Crystal	Case	Method	Remark	Stable charge q for E_V ≤ E_F ≤ E_C of Si [e]
a Si dangling bond (backed by three Si) with added H near the interface of SiO2 on Si(001)	0.8 Å into the Si from interface 2	HSE06	one site in one model; shallow levels aren't counted; a lower structure may be missing	0.00
V_N near the Si₄O₅N₂/Si(001) interface	1.9 Å deep in the a-Si₄O₅N₂ layer measured from interface 2, bonded to 3 Si	HSE06	one site in one model; shallow levels aren't counted; the defect moves or rebonds away from this site	1